DFT results

amorphous multicomponent oxide with In, Ga and Zn cations in a mole ratio of 1:1:4, O atom (neighbours Ga at 1.84 Å (which has 3 O), Zn at 1.96 Å (4 O), Zn at 1.97 Å (4 O), Zn at 2.16 Å (4 O); 2.79 Å from the defect) at an O vacancy (charge +1; the missing O was bonded to 2 Ga and 2 Zn; nearest metals Ga at 1.8 Å, Ga at 1.9 Å, Zn at 2.5 Å, Zn at 2.7 Å and Zn at 3.3 Å)
functional: LAK on r2SCAN geometries
remark: a learned potential made the glass; it may ionize in a larger cell; this form is never the stable one in HSE06
s-orbital spin population in the atom's PAW sphere: 0.006 electrons
p-orbital spin population in the atom's PAW sphere: 0.052 electrons

InGaZnO4 in the amorphous state, H atom (neighbours Zn at 1.65 Å (which has 3 O), Zn at 1.82 Å (3 O); nearest O at 2.68 and 2.74 Å) at an O vacancy holding one H (charge 0; as H on metal; the missing O was bonded to 1 In and 3 Zn; nearest metals Zn at 1.7 Å, Zn at 1.9 Å, Zn at 2.6 Å, In at 2.7 Å and Ga at 3.2 Å)
functional: HSE06 on r2SCAN geometries
remark: a learned potential made the glass; this form is never the stable one in HSE06
s-orbital spin population in the atom's PAW sphere: 0.001 electrons

amorphous Ga-Zn mixed oxide with a molar Ga-to-Zn ratio of 1:1, O atom (neighbours Ga at 1.82 Å (which has 3 O), Ga at 1.85 Å (4 O), Zn at 2.10 Å (4 O); 1.46 Å from the defect) at an O vacancy (charge +1; the missing O was bonded to 3 Ga; nearest metals Ga at 1.8 Å, Ga at 2.0 Å, Ga at 2.1 Å, Zn at 3.3 Å and Zn at 3.6 Å)
functional: DFT-r2SCAN
remark: a learned potential made the glass; this form is never the stable one in HSE06
s-orbital spin population in the atom's PAW sphere: 0.006 electrons
p-orbital spin population in the atom's PAW sphere: 0.088 electrons

amorphous multicomponent oxide with In, Ga and Zn cations in a mole ratio of 3:1:2, In atom (neighbours O at 2.14, 2.16, 2.18, 2.30, 2.39 and 2.54 Å; nearest metal In at 3.04 Å; 4.88 Å from the defect) at an O vacancy (charge +1; the missing O was bonded to 3 In and 1 Ga; nearest metals In at 2.0 Å, In at 2.2 Å, In at 2.3 Å, Ga at 2.9 Å and Zn at 3.2 Å)
functional: LAK on r2SCAN geometries
remark: a learned potential made the glass; this form is never the stable one in HSE06
s-orbital spin population in the atom's PAW sphere: 0.002 electrons
p-orbital spin population in the atom's PAW sphere: 0.000 electrons
d spin density integrated over the atom's PAW sphere: 0.000 electrons

amorphous multicomponent oxide with In, Ga and Zn cations in a mole ratio of 1:3:6, H atom (neighbours In at 1.76 Å (which has 4 O), Zn at 1.91 Å (4 O); nearest O at 2.34 and 2.77 Å) at an O vacancy holding one H (charge 0; as H on metal; the missing O was bonded to 1 In and 2 Zn; nearest metals Zn at 1.8 Å, In at 2.2 Å, Zn at 2.5 Å, Zn at 2.8 Å and Zn at 3.0 Å)
functional: LAK on r2SCAN geometries
remark: a learned potential made the glass; it may ionize in a larger cell; this form is never the stable one in HSE06
s-orbital spin population in the atom's PAW sphere: 0.002 electrons

amorphous multicomponent oxide with In, Ga and Zn cations in a mole ratio of 1:1:2, Zn atom (neighbours O at 1.92, 1.94, 2.11, 2.14 and 2.26 Å; nearest metal Zn at 2.77 Å; 3.85 Å from the defect) at interstitial H (charge 0; as H on metal; nearest metals Zn at 1.7 Å, Zn at 1.7 Å, Ga at 2.7 Å, Zn at 3.1 Å and In at 3.2 Å)
functional: DFT-r2SCAN
remark: a learned potential made the glass; the structure isn't a minimum in HSE06; this form is never the stable one in HSE06
s-orbital spin population in the atom's PAW sphere: -0.002 electrons
p-orbital spin population in the atom's PAW sphere: 0.000 electrons
d spin density integrated over the atom's PAW sphere: 0.009 electrons

amorphous In-Ga mixed oxide with a molar In-to-Ga ratio of 1:1, In atom (neighbours O at 2.04, 2.07 and 2.20 Å; nearest metal Ga at 3.03 Å; 1.58 Å from the defect) with the most spin in its sphere at an O vacancy holding one H (charge 0; as H on metal; the missing O was bonded to 1 In and 2 Ga; nearest metals In at 1.6 Å, Ga at 2.0 Å, Ga at 2.7 Å, Ga at 3.5 Å and In at 3.7 Å)
functional: DFT-r2SCAN
remark: a learned potential made the glass; this form is never the stable one in HSE06
s-orbital spin population in the atom's PAW sphere: 0.156 electrons
p-orbital spin population in the atom's PAW sphere: 0.116 electrons
d spin density integrated over the atom's PAW sphere: -0.004 electrons

amorphous multicomponent oxide with In, Ga and Zn cations in a mole ratio of 2:1:2, Zn atom (neighbours O at 1.85, 1.91 and 2.10 Å; nearest metal Zn at 2.73 Å; 1.89 Å from the defect) at an O vacancy (charge +1; the missing O was bonded to 1 In and 3 Zn; nearest metals Zn at 1.6 Å, Zn at 1.9 Å, In at 2.5 Å, Zn at 3.2 Å and Zn at 3.5 Å)
functional: DFT-r2SCAN
remark: a learned potential made the glass; this form is never the stable one in HSE06
s-orbital spin population in the atom's PAW sphere: 0.034 electrons
p-orbital spin population in the atom's PAW sphere: 0.040 electrons
d spin density integrated over the atom's PAW sphere: 0.015 electrons

amorphous Ga-Zn mixed oxide with a molar Ga-to-Zn ratio of 5:1, O atom (neighbours Ga at 1.89 Å (which has 5 O), Ga at 1.91 Å (3 O), Ga at 2.02 Å (5 O), Zn at 2.39 Å (5 O); 2.32 Å from the defect) at an O vacancy (charge +1; the missing O was bonded to 3 Ga; nearest metals Ga at 1.6 Å, Ga at 2.7 Å, Ga at 2.8 Å, Ga at 3.1 Å and Ga at 3.4 Å)
functional: LAK on r2SCAN geometries
remark: a learned potential made the glass; this form is never the stable one in HSE06
s-orbital spin population in the atom's PAW sphere: 0.007 electrons
p-orbital spin population in the atom's PAW sphere: 0.053 electrons

amorphous In-Ga mixed oxide with a molar In-to-Ga ratio of 3:1, Ga atom (neighbours O at 1.83, 1.84 and 1.84 Å; nearest metal Ga at 2.92 Å; 1.72 Å from the defect) with the most spin in its sphere at an O vacancy (charge +1; the missing O was bonded to 1 In and 2 Ga; nearest metals Ga at 1.7 Å, Ga at 2.2 Å, In at 2.2 Å, In at 3.2 Å and Ga at 3.2 Å)
functional: DFT-r2SCAN
remark: a learned potential made the glass; this form is never the stable one in HSE06
s-orbital spin population in the atom's PAW sphere: 0.084 electrons
p-orbital spin population in the atom's PAW sphere: 0.105 electrons
d spin density integrated over the atom's PAW sphere: 0.009 electrons

amorphous In-Zn mixed oxide with a molar In-to-Zn ratio of 2:1, In atom (neighbours O at 2.05, 2.12, 2.15 and 2.35 Å; nearest metal In at 3.25 Å; 1.46 Å from the defect) with the most spin in its sphere at an O vacancy (charge +1; the missing O was bonded to 3 In; nearest metals In at 1.5 Å, In at 1.9 Å, In at 3.4 Å, Zn at 3.5 Å and In at 3.5 Å)
functional: DFT-r2SCAN
remark: a learned potential made the glass; it may ionize in a larger cell; this form is never the stable one in HSE06
s-orbital spin population in the atom's PAW sphere: 0.072 electrons
p-orbital spin population in the atom's PAW sphere: 0.067 electrons
d spin density integrated over the atom's PAW sphere: 0.008 electrons

Ga2O3 in the amorphous state, Ga atom (neighbours O at 1.85, 1.88, 1.89, 1.92 and 2.22 Å; nearest metal Ga at 2.80 Å; 4.99 Å from the defect) at an O vacancy (charge +1; the missing O was bonded to 3 Ga; nearest metals Ga at 1.6 Å, Ga at 2.8 Å, Ga at 2.9 Å, Ga at 3.2 Å and Ga at 3.3 Å)
functional: DFT-r2SCAN
remark: a learned potential made the glass; this form is never the stable one in HSE06
s-orbital spin population in the atom's PAW sphere: 0.004 electrons
p-orbital spin population in the atom's PAW sphere: 0.003 electrons
d spin density integrated over the atom's PAW sphere: 0.001 electrons

amorphous In-Ga mixed oxide with a molar In-to-Ga ratio of 1:5, In atom (neighbours O at 2.10, 2.12, 2.18, 2.20, 2.26 and 2.38 Å; nearest metal Ga at 2.95 Å; 4.54 Å from the defect) at an O vacancy holding one H (charge 0; as H on metal; the missing O was bonded to 3 Ga; nearest metals Ga at 1.7 Å, Ga at 1.8 Å, Ga at 2.2 Å, Ga at 3.4 Å and Ga at 3.5 Å)
functional: LAK on r2SCAN geometries
remark: a learned potential made the glass; it may ionize in a larger cell; this form is never the stable one in HSE06
s-orbital spin population in the atom's PAW sphere: 0.003 electrons
p-orbital spin population in the atom's PAW sphere: 0.000 electrons
d spin density integrated over the atom's PAW sphere: 0.000 electrons

amorphous multicomponent oxide with In, Ga and Zn cations in a mole ratio of 1:3:2, O atom (neighbours Ga at 1.78 Å (which has 3 O), Zn at 1.96 Å (5 O), Zn at 2.03 Å (4 O); 3.0 Å from the defect) at an O vacancy (charge +1; the missing O was bonded to 1 In and 3 Ga; nearest metals Ga at 1.6 Å, Ga at 1.8 Å, Ga at 2.3 Å, In at 2.4 Å and Ga at 3.2 Å)
functional: DFT-r2SCAN
remark: a learned potential made the glass; this form is never the stable one in HSE06
s-orbital spin population in the atom's PAW sphere: 0.004 electrons
p-orbital spin population in the atom's PAW sphere: 0.095 electrons

amorphous multicomponent oxide with In, Ga and Zn cations in a mole ratio of 5:1:6, In atom (neighbours O at 2.07, 2.09, 2.13, 2.21 and 2.39 Å; nearest metal In at 3.27 Å; 2.24 Å from the defect) at an O vacancy (charge +1; the missing O was bonded to 4 In; nearest metals In at 1.7 Å, In at 2.2 Å, In at 2.3 Å, In at 2.4 Å and Zn at 3.7 Å)
functional: LAK on r2SCAN geometries
remark: a learned potential made the glass; it may ionize in a larger cell; this form is never the stable one in HSE06
s-orbital spin population in the atom's PAW sphere: 0.012 electrons
p-orbital spin population in the atom's PAW sphere: 0.002 electrons
d spin density integrated over the atom's PAW sphere: 0.002 electrons

amorphous Ga-Zn mixed oxide with a molar Ga-to-Zn ratio of 2:1, O atom (neighbours Zn at 1.87 Å (which has 5 O), Zn at 1.89 Å (4 O), Zn at 1.93 Å (4 O); 2.31 Å from the defect) at interstitial H (charge 0; as H on metal; nearest metals Zn at 1.8 Å, Zn at 1.9 Å, Zn at 2.8 Å, Zn at 3.1 Å and Ga at 3.3 Å)
functional: HSE06 on r2SCAN geometries
remark: a learned potential made the glass; this form is never the stable one in HSE06
s-orbital spin population in the atom's PAW sphere: 0.008 electrons
p-orbital spin population in the atom's PAW sphere: 0.187 electrons